C2GeSi3 [Imm2] by LAK (remark: doubtful: it includes the strain energy of another functional's geometry) -> formation energy 0.19 eV per atom
CrNi4 [I4/m] by r²SCAN (remark: doubtful: a missing or small moment may come from starting with too little spin, or none) -> V/N 10.5 Å3/atom
Ca3Ni2O5 [Immm] by PBEsol (remark: doubtful) -> V/N 11.6 Å3/atom
S2Sc2Se [Fdd2] by LDA -> effective mass of electrons 0.38 m_0
AlHg3La [I4mm], (001) in-plane biaxial strain of +1%, no out-of-plane cell relaxation by HSE06 -> lowest q = 0 optical phonon frequency ν_opt (minus sign if imaginary) 34.86 cm^-1
Rh2PdZn3 [P4/mmm], -0.5% biaxial strain in the (100) plane by PBEsol -> V/N 13.3 Å3/atom
HKSe [R3m] by r²SCAN -> effective mass of electrons 0.35 m_0
CdHgS4Zn2 [I-4] by PBEsol (remark: doubtful) -> direction-averaged optical dielectric constant 7.156, orientationally averaged refractive index in the long-wavelength limit 2.675
AsBa2BiLi2 [P-6m2] by r²SCAN -> directional harmonic mean hole mass ⟨1/m_h*⟩⁻¹ 0.271 m_0
SSc2Te [R3m] by HSE06 -> formation energy -1.70 eV per atom
Sb2AsS2 [C2/m], at 1 GPa by HSE06+D3(BJ) -> calculated energy band gap 0.26 eV
Ba2F6Pb [Immm], ε_biax = +0.8% in the (010) plane by r2SCAN+SOC -> energy relative to the unstrained structure 0.754 meV per atom, ⟨σ_∥⟩ (tension positive) 0.795 GPa